Computed values

Crystal, Symmetry, Case, experimental value, Theory, Remark, Result
BaPbTi2O6, "Pmm2, No. 25", cell parameters taken from BaPbSn2O6, -, r²SCAN, -, mean distance to the closest neighbouring atom 2.071 Å; average distance from the Ti site to its 6 nearest neighbors 2.069 Å
VNi2Al, P4/mmm, -, "VNi2Al (Heusler, Fm-3m): band gap 0 eV (a metal, no gap)", r²SCAN, -, calculated Eg 0.00 eV
AgNi8CuSn2, "P3m1, No. 156", -, -, SCAN+rVV10, -, calculated Eg 0.00 eV
ordered In0.75Ga0.25Te, "Pmmm, No. 47", uniaxial [010] strain of -2.4%, -, r²SCAN, -, a-axis length 4.382 Å; lattice constant b 5.995 Å; unit cell dimension c 8.773 Å; density 6.661 g/cc; mean distance to the closest neighbouring atom 2.998 Å; distance from tellurium to the closest atom in its first coordination shell 2.998 Å
Ag6AsPO8, R3, "-4.5% biaxial strain in the (10-10) plane, other dimensions held", -, r²SCAN, -, calculated Eg (direct) 0.708 eV
La6P2SbAs3, Cm, on the lattice of Y6P2SbAs3, -, GGA-PBEsol, -, density of states within about 0.4 eV of the Fermi energy 0.238 states/eV per atom
CrCu5P, P4/mmm, -, -, GGA-PBEsol, not the ground state, E_form 0.19 eV/atom
C3H5P3O8, "Cmc21, No. 36", -, -, rVV10, -, V/N 10.2 Å³ per atom
Pb2AlNbO6, Fm-3m, -, -, rSCAN, doubtful, electron band mass 0.66 m_e
C6H18AlCl3N2, "Pnma, No. 62", -, -, HSE06+D3, -, calculated Eg (direct) 7.430 eV
CrGaB2O6, "R-3, No. 148", all spins aligned parallel, -, DSH, -, magnetic moment per atom 0.30 μ_B/atom
MgCd3Se3Te, Amm2, -, -, GGA-PBEsol, -, electron band mass 0.08 m_e
SrTiV2O8, "C2/m, No. 12", -, -, GGA-PBEsol, -, E_form -2.73 eV/atom
NiSe2, "P-3m1, No. 164", -, -, optB86b-vdW, -, density of states within about 0.2 eV of the Fermi energy 0.486 states/eV per atom; mean carrier speed at the Fermi energy 4.753 10⁵ m/s
Ba2Zr2S5, P4/mmm, -, -, GGA-PBEsol, -, density of states within about 0.2 eV of the Fermi energy 0.406 states/eV per atom; GH 31.71 GPa; Hill-averaged Young's modulus 81.73 GPa; c11 169.4 GPa; c12 59.92 GPa; c13 28.80 GPa
Co2NiIn3, "P4/mmm, No. 123", -, -, DFT-LDA, -, density of states within about 0.2 eV of the Fermi energy 0.667 states/eV per atom; spin polarization near the Fermi level 3.21 %; largest local magnetic moment (spin contribution) 0.453 μB
ordered Hf0.5Zr0.5Cr3N4, "Fmmm, No. 69", -, -, r²SCAN, not the ground state, density of states within about 0.4 eV of the Fermi energy 0.197 states/eV per atom; spin polarization near the Fermi level 5.53 %; largest local magnetic moment (spin contribution) 2.877 μB
K4ThO4, "C2/m, No. 12", -, -, HSE03, -, V/N 21.1 Å³ per atom
PtTe, "P63/mmc, No. 194", cell parameters taken from MgTe, -, WC, -, density of states within about 0.2 eV of the Fermi energy 0.689 states/eV per atom; mean carrier speed at the Fermi energy 4.778 10⁵ m/s
rhombohedral BiFeO3, "R3c, No. 161", -, -, HISS, -, electron band mass 1.64 m_e
Mn2Fe3Co2, "Cm, No. 8", -, -, r²SCAN, -, density of states within about 0.2 eV of the Fermi energy 0.545 states/eV per atom; spin polarization near the Fermi level -48.16 %; largest local magnetic moment (spin contribution) 3.516 μB
ZrAs2O6F2, P-3m1, "+2.4% uniaxial strain along [0001], other dimensions held", -, HSE06+D3, -, calculated Eg 5.88 eV
LaAgAuGa2, "P4/nmm, No. 129", -, -, MACE-MPA-0 (machine-learned potential), -, GH 22.51 GPa; Hill-averaged Young's modulus 61.61 GPa; c11 111.6 GPa; c12 47.13 GPa; c13 70.86 GPa; c33 105.2 GPa
Na3Li3Zn2NiO6, "P31m, No. 157", -, -, revTPSS, -, spin polarization near the Fermi level -99.62 %; largest local magnetic moment (spin contribution) 1.500 μB
Ca2GaTaO6, "I4/m, No. 87", -, -, GGA-PBEsol, -, density 6.153 g/cc; mean distance to the closest neighbouring atom 2.058 Å; a-axis length 5.421 Å; unit cell dimension c 7.838 Å; average distance from the Ca site to its 12 nearest neighbors 2.746 Å
Ag4BaAs2, "R-3m, No. 166", -, -, r²SCAN, -, E_form -0.41 eV/atom
C9H9ClN2O2, "P-1, No. 2", +2.4% biaxial strain parallel to (001), -, rVV10, -, directionally averaged hole effective mass (harmonic mean) 2.791 m_e; strain energy per atom 0.592 meV/atom; average in-plane stress (tensile positive) 0.411 GPa
Sc2GeSe4, "Fd-3m, No. 227", -, -, mBJ, -, electron band mass 0.72 m_e
Mn2CoSi, "F-43m, No. 216", -, -, r²SCAN, -, density 6.648 g/cc; mean distance to the closest neighbouring atom 2.518 Å; a-axis length 5.816 Å; average distance from the Si site to its 8 nearest neighbors 2.518 Å
Ti2MoGe2, P4/mbm, -, -, GGA-PBEsol, -, lowest ω_opt(Γ) (< 0 if imaginary) 101.4 cm-1
Ni2AuZn, "P4/mmm, No. 123", at 7.5 GPa, -, GGA-PBEsol, -, magnetic moment per atom 0.12 μ_B/atom
Rh8Cu, "I4/mmm, No. 139", +4.5% [001]/[100] shear strain, -, GAM, -, density of states within about 0.2 eV of the Fermi energy 1.861 states/eV per atom